DFT results

LDA gives Y<sub>2</sub>TeSe in #160 (-0.75% uniaxial deformation along [11-20]) a density of states within about 0.2 eV of the Fermi level of 0.208 states/eV per atom.
GGA-PBEsol predicts that CaCuAl<sub>4</sub>Ge<sub>2</sub> in #166 (in the unit cell of CaAuAl<sub>4</sub>Ge<sub>2</sub>) has a density of states within about 0.2 eV of the Fermi level of 0.218 states/eV per atom.